Compound	Symmetry	System	Method	Remark	Result
IrRhCuSi	F-43m	-	vdW-DF-cx	-	electronic DOS in a window of about ±0.4 eV centered on the Fermi energy 0.426 states/eV per atom
Ti3Rh2In3	P-62m	-	r2SCAN+D3(BJ)	-	electronic DOS in a window of about ±0.4 eV centered on the Fermi energy 0.583 states/eV per atom
rhombohedral HfZr3O	#166	F_O, 1 in 7	SevenNet-0 (machine-learned potential)	-	substitutional energy 1.79 eV
tetragonal Y3ScIn4	#123	(110) surface plane, 5.1 Å film	HSE12s	-	calculated electronic band gap 0.00 eV
tetragonal Hf4CN3	#123	(110) surface plane, 4.5 Å film	r²SCAN	-	E_surf 1.79 J/m²
Y2Ni2Se	R-3m	(10-11) surface, 13.4 Å film	BEEF-vdW	-	net spin moment 0.02 μ_B/atom
trigonal ordered MgSe0.5Te0.5	#156	-	SevenNet-0 (machine-learned potential)	-	E_f -1.05 eV/atom
monoclinic ordered Al0.5Ga0.5SnTe	#10	-	LDA	-	electronic DOS in a window of about ±0.4 eV centered on the Fermi energy 0.160 states/eV per atom
SnSi3Ge2C2	Pm	-	r²SCAN	-	atomic volume 15.7 Å³ per atom
Ruddlesden-Popper Sr2TiO4	#139	Mo_Ti, 1 in 5	PBEsol	doubtful: the moment doesn't fit the electron count, so bands are partly filled on this k-mesh	net spin magnetic moment per cell 1.721 Bohr magnetons; largest local spin magnetic moment μ_spin 0.751 Bohr magnetons
tetragonal Co2NiAl	#119	neutral Al_Co (site 1 of 2), 32-atom cell, from the pure elements	r²SCAN	doubtful: it includes the strain energy of another functional's geometry	energy of formation 0.11 eV
rhombohedral ordered In0.5Ga0.5S0.5Se0.5	#160	Ge_Ga (next to 1 In and 3 Se), 1 in 8	r2SCAN+D3(BJ)-ATM	doubtful: the moment doesn't fit the electron count, so bands are partly filled on this k-mesh	net spin magnetic moment per cell 0.703 Bohr magnetons; largest local spin magnetic moment μ_spin 0.105 Bohr magnetons
monoclinic AuZn5	#11	(010) surface plane, 12.0 Å film	r²SCAN	-	electron work function 4.09 eV
monoclinic K2SnBr4	#12	(100) surface plane, 18.6 Å film	HSE06	-	mean nearest-neighbor separation 3.074 Å; slab thickness d between the centres of the outermost atoms 16.66 Å; min. internuclear distance 2.916 Å
SrPd4In	F-43m	Au substituting for Pd, 1 in 16	HSE06	-	electronic DOS in a window of about ±0.4 eV centered on the Fermi energy 0.277 states/eV per atom
fcc Rh	-	Zr_Rh, 1 in 27	vdW-DF-C09	-	electronic DOS in a window of about ±0.4 eV centered on the Fermi energy 1.346 states/eV per atom